{"compound": "Pb3(SeO3)2I2", "space_group": "C2/c", "method": "DFT-r2SCAN", "electron mass (along b) [m_e]": 0.47, "electron mass (at 6° from [101]) [m_e]": 0.53, "electron mass (at 2° from [10−1]) [m_e]": 0.66}
{"compound": "Rb2CrH5", "space_group": "P4/mmm", "method": "DFT-r2SCAN", "electron mass (in the ab plane) [m_e]": 11, "electron mass (along c) [m_e]": 0.37}
{"compound": "SeF", "space_group": "P1", "method": "r2SCAN+rVV10", "electron mass (at 3° from [11−1]) [m_e]": 0.84, "electron mass (at 20° from [1−11]) [m_e]": 1.5, "electron mass (at 11° from [011]) [m_e]": 2.5}
{"compound": "Li3TaO4", "space_group": "P2/c", "method": "DFT-r2SCAN", "electron mass (at 19° from the normal to the ab plane) [m_e]": 1.2, "electron mass (along b) [m_e]": 1.5, "electron mass (at 19° from a) [m_e]": 2.6}
{"compound": "Na2LuF6", "space_group": "P1", "method": "DFT-r2SCAN", "electron mass (at 21° from [1−10]) [m_e]": 8.6}
{"compound": "SrYAuSe3", "space_group": "P21/m", "method": "r2SCAN+rVV10", "electron mass (along b) [m_e]": 0.21, "electron mass (at 5° from a) [m_e]": 0.26, "electron mass (at 5° from the normal to the ab plane) [m_e]": 1.2}
{"compound": "Ba8AuP5", "space_group": "I-4", "method": "r2SCAN+rVV10", "electron mass (in the ab plane) [m_e]": 10, "electron mass (along c) [m_e]": 0.47}
{"compound": "ZrSe2Br2", "space_group": "C2/m", "method": "r2SCAN+rVV10", "electron mass (at 8° from [10−1]) [m_e]": 0.54, "electron mass (along b) [m_e]": 1.1, "electron mass (at 6° from [101]) [m_e]": 1.6}
{"compound": "K2Y2HfSe6", "space_group": "C2/m", "method": "r2SCAN+rVV10", "electron mass (along b) [m_e]": 0.38, "electron mass (at 6° from the normal to the bc plane) [m_e]": 0.75, "electron mass (at 6° from c) [m_e]": 1.5}
{"compound": "MnTi(PO4)2", "space_group": "P21/m", "method": "r2SCAN+U", "electron mass (along a) [m_e]": 7.8, "electron mass (along b) [m_e]": 11}
{"compound": "Sr2Cd(BO3)2", "space_group": "C2/m", "method": "DFT-r2SCAN", "electron mass (at 10° from c) [m_e]": 0.37, "electron mass (along b) [m_e]": 0.49, "electron mass (at 10° from the normal to the bc plane) [m_e]": 0.61}
{"compound": "FeH2Cl2", "space_group": "Cccm", "method": "r2SCAN+U+rVV10", "electron mass (along b) [m_e]": 17}
{"compound": "SrZr(PO4)2", "space_group": "P-1", "method": "DFT-r2SCAN", "electron mass (at 2° from the normal to the bc plane) [m_e]": 2.8, "electron mass (at 5° from b) [m_e]": 23, "electron mass (at 6° from the normal to the ab plane) [m_e]": 46}
{"compound": "Zn2Sn3O8", "space_group": "C2/m", "method": "DFT-r2SCAN", "electron mass (along b) [m_e]": 0.25, "electron mass (at 4° from c) [m_e]": 0.26, "electron mass (at 4° from the normal to the bc plane) [m_e]": 0.30}
{"compound": "KNb3O6(SeO3)2", "space_group": "Pbcm", "method": "DFT-r2SCAN", "electron mass (along c) [m_e]": 0.50, "electron mass (along a) [m_e]": 9.3, "electron mass (along b) [m_e]": 16}
{"compound": "MgGa2Te4", "space_group": "R-3m", "method": "r2SCAN+rVV10", "electron mass (in the ab plane) [m_e]": 0.10, "electron mass (along c) [m_e]": 0.17}